Calculated properties

GeP2Pd8 in C2/m, no. 12
functional: r²SCAN
electrons per atom (filled shells, Pd 4d): 9.2
band centre from the Fermi level (filled shells, Pd 4d): -3.27 eV
electrons per atom (filled shells, Ge 4s): 1.4
band centre from the Fermi level (filled shells, Ge 4s): -9.58 eV
electrons per atom (filled shells, Ge 4p): 2.8
band centre from the Fermi level (filled shells, Ge 4p): -4.13 eV

CeLi3Sc2Se6 in C2/m, no. 12
functional: r²SCAN
mean Bader charge (Li): 0.91 e
mean Bader charge (Ce): 1.78 e
mean Bader charge (Sc): 1.82 e
mean Bader charge (Se): -1.36 e

CsHO6P2 in P-1, no. 2
functional: r²SCAN
energy above hull: 0.0 meV/atom
cohesive energy: 4.87 eV/atom
density: 3.03 g/cm³

Cd3Co2La4 in P2/m, no. 10
functional: r²SCAN
volume: 26.2 Å³ per atom

CuPt2Ta in Pmmn, no. 59
functional: r²SCAN
volume: 14.8 Å³ per atom

As5La6S in C2/m, no. 12
functional: r2SCAN+rVV10
bulk modulus: 74 GPa

FeH8Li6 in Fm-3m, no. 225
functional: HSE
calculated least direct gap: 3.11 eV
calculated band gap with spin-orbit coupling: 3.11 eV

O4Rb4Sn in P-1, no. 2
functional: r2SCAN shifted to the HSE06 gap
refractive index at long wavelengths: 1.68
electronic permittivity: 2.83
refractive index at 589 nm: 1.71
birefringence at long wavelengths: 0.021
birefringence at 589 nm: 0.022
Abbe number: 28

CoAl3 in C2/m
functional: r²SCAN
plasma frequency: 3.17 eV
rms Fermi velocity: 4.75 ×10⁵ m/s
resistivity times mean free path: 24.8 ×10⁻¹⁶ Ω m²
lowest plasma frequency: 1.79 eV
highest plasma frequency: 4.32 eV
resistivity times mean free path along best axis: 14.1 ×10⁻¹⁶ Ω m²

GaIrNi3 in P21/c, no. 14
functional: r²SCAN
net magnetic moment: 0.36 μB per atom

Ge3MgPRh6 in P-6m2, no. 187
functional: r²SCAN
reflectance (450 nm): 43 %
reflectance (550 nm): 51 %
reflectance (633 nm): 50 %
reflectance (650 nm): 49 %

La4O9Zn3 in Pnma, no. 62
functional: r²SCAN
formation energy: -2.86 eV per atom